Computed values

Compound  Case  Theory  Remark  Activation energy relative to the separately adsorbed reactants [eV]
elementary step CH2C* + O* → CHC* + OH* on Ru(10-11)  -  RPBE//rev-vdW-DF2  -  1.39
NH3* + F* → NH2* + HF* on Mo(110) predosed to 10.7 F per nm²  slab cell with a surface area of 1.12 nm²  r2SCAN+rVV10//rev-vdW-DF2  the same calculation in rev-vdW-DF2 missed its lab check on clean surfaces' barriers; the layer rearranges into a higher form than its reference, and a lower one may exist; the layer has a lower arrangement that the search missed  1.14
reaction (MeCp)* + O* → cyclo[C(CH2)CHCHCHCH]* + OH* on Ir(211)  -  RPBE//rev-vdW-DF2  -  1.72
CoCl2* + H* -> CoCl* + HCl* step on the Si-terminated CoSi2(111) slab  -  rev-vdW-DF2  this method missed its lab check; the saddle is only one stage's, and another may be higher; DFT didn't follow the whole path  1.07
reaction of adsorbed Rh(CH2CHCH2) with adsorbed H to give adsorbed Rh and adsorbed CH3CHCH2 on the (111) surface of rhodium  -  RPBE//rev-vdW-DF2  the saddle is only one stage's, and another may be higher; DFT didn't follow the whole path  0.99
surface reaction Al(CH3)2(ads) + WBr5(ads) → Al(CH3)2Br(ads) + WBr4(ads) on W(110)  -  optB88-vdW//rev-vdW-DF2  the same calculation in rev-vdW-DF2 missed its lab check; close to its periodic image, so may depend on the cell's size; only an estimate, as no saddle converged; a reactant or product has no intact minimum; the top lies below the separated reactants or products  -0.21
the reaction TiBr4* + SiI3* → TiBr3* + SiBrI3* on Si-terminated C54-TiSi2(111)  -  rev-vdW-DF2  this method missed its lab check; further bonds break past the saddle; the top lies below the separated reactants or products  0.71
NH3* + O* -> NH2* + OH* on Al/Ir-terminated IrAl (110)  -  optB88-vdW//rev-vdW-DF2  the same calculation in rev-vdW-DF2 missed its lab check; the saddle has no imaginary mode on a rigid slab  0.88
the reaction Al(CH3)2Cl2* + TiCl3* → Ti(CH3)Cl3* + Al(CH3)Cl2* on Al-terminated γ-TiAl(110)  -  RPBE//rev-vdW-DF2  may include the slab's own magnetism; the saddle is only one stage's, and another may be higher; DFT didn't follow the whole path; the saddle is mainly another motion than the bond's breaking  1.07
reaction Nb(N(CH3)2)5* + H* → Nb(N(CH3)2)4* + HN(CH3)2* on Si-terminated NbSi2(10-12)  -  RPBE//rev-vdW-DF2  the saddle is only one stage's, and another may be higher; DFT didn't follow the whole path  0.52
the reaction NH3* + I* → NH2* + HI* on Si-terminated TaSi2(10-12)  -  RPBE//rev-vdW-DF2  the surface itself rearranges  1.45
the reaction H2* + I* → HI* + H* on Al-terminated θ-CuAl2(001)  -  RPBE//rev-vdW-DF2  only an estimate, as no saddle converged; the top lies below the separated reactants or products  1.30
surface reaction AlH(CH3)2* + TiI4* ⟶ AlH(CH3)2I* + TiI3* on the Al-terminated Al3Ti(110) slab  -  RPBE//rev-vdW-DF2  -  0.31
the reaction Ni(acac)2* + O* → Ni(CH3C(O)CHC(CH2)O)(acac)* + OH* on Ni(111)  acac: acetylacetonate  rev-vdW-DF2  this method missed its lab check; the barrier may be too low, as DFT didn't follow the whole path  0.85
elementary step NCHO* + O* → NCO* + OH* on Cu(111)  -  rev-vdW-DF2  this method missed its lab check  1.16